Ba<sub>6</sub>PtS<sub>5</sub> (barium platinum sulfide) (C2/m) / GGA-PBEsol / Debye temperature from elastic constants: 230.5 K
Pt<sub>2</sub>Co<sub>4</sub>NiIr<sub>3</sub>Al<sub>10</sub> (Cm) / MACE-MPA-0 (machine-learned potential) / Debye temperature from elastic constants: 379.1 K
Ca<sub>2</sub>CuAu intermetallic (Cmmm) / HSE / Debye temperature from elastic constants: 200.6 K
Mg2Co3CuO6 (Pm) / PET-OMat-S (machine-learned potential) (remark: not the ground state) / Debye temperature from elastic constants: 556.2 K